Simulation summary

O6 Rh1 Sc3(21-34) slab (R-3)
functional: r2SCAN
ionisation energy: 4.5 eV

Ge2SiN4 (P21/m)
functional: r2SCAN
total magnetic moment per atom: 0.0 μB per atom

Ag1 Cu2 Se4 Ta1 (P-42m)
functional: r2SCAN
heat of formation: -0.6 eV/atom

RhTiVO6 (P42nm)
functional: r2SCAN+U
calculated bandgap energy: 0.4 eV

Bi2 Ca2 O7 (Fd-3m)
functional: r2SCAN
heat of formation: -1.8 eV/atom

Ba4 Be4 Ge19(310) slab (I-43m)
functional: r2SCAN
remark: may be polar
surface energy σ: 1.1 J/m²

BeSiN2 (beryllium silicon nitride) (Pmc2_1)
functional: r2SCAN, averaged at 300 K, over all directions
direction-averaged hole mass: 1.72 m_0

Cd1 Pt2 Ti1 (P4/mmm)
functional: r2SCAN
crystallographic density Dx: 14.06 g/cc
atomization energy per atom: 5.05 eV/atom
DOS at the Fermi level: 0.434 per eV per atom

MAB phase Mo2AlB2(130) slab
functional: LDA
E_vac − EF: 5.1 eV

KAuF6 (potassium hexafluoroaurate) (R-3), (11-20) slab
functional: HSE06, with the vacuum from r2SCAN+rVV10
ionization energy (HSE06): 10.76 eV
E_vac − E_CBM (HSE06, most stable face): 6.35 eV

GeTeSe (Cc)
functional: r2SCAN+rVV10
volume per atom: 31 Å³ per atom

Al3VO6 (C2/c)
functional: r2SCAN+U
shear modulus G: 101 GPa
elastic modulus: 260 GPa

Mo6 N39 Ti30 W1 (P-31m)
functional: PBEsol
K0: 294 GPa

Pd4 Rh4 Te1 Zn6 (P4mm)
functional: r2SCAN
crystallographic density Dx: 10.21 g/cc
E_hull (compound itself excluded from the hull): 53 meV atom⁻¹
atomization energy per atom: 3.75 eV/atom
DOS at the Fermi level: 0.26 per eV per atom

SrCaGaTaO6 (Pc)
functional: r2SCAN
crystallographic density Dx: 6.63 g/cc
E_hull (compound itself excluded from the hull): 14 meV atom⁻¹
atomization energy per atom: 6.21 eV/atom

As1 C3 Nb2 Zr2 (P6_3/mmc)
functional: r2SCAN
heat of formation: -0.9 eV/atom